RPBE ΔSCF on r2SCAN+rVV10 geometries run on bare Cu(100) slab, surface Cu atom (bonded to H and 8 Cu; level with the adsorbate-free surface's top heavy atom) beside reacted SiH3(NiPr2) (split into C6H16NSi (on Cu) and H (on Cu)), surface concentration Γ = 0.99 nm⁻² (remark: its lab check passed, but had no case like this; other products may be lower) finished: core-level Cu 2p3/2 binding energy (from the Fermi level, calibrated to one measured line) = 932.69 eV, core-level Cu 2p3/2 binding-energy shift (relative to the substrate's own line) = -0.12 eV